formula & space group & case & functional & remark & result \\
\hline
C4Cl4S3 & P-1 & - & r2SCAN+rVV10 & doubtful & m$_h$* (harmonic average over directions) 3.729 m₀ \\
MnGa$_4$ & #229 & +2% biaxial strain in the (110) plane & PBEsol+DMFT & not the ground state & largest long-lived d-shell local moment in the paramagnetic state 0.670 Bohr magnetons; largest instantaneous d-shell magnetic moment 2.001 Bohr magnetons; quasiparticle mass enhancement 1.693 \\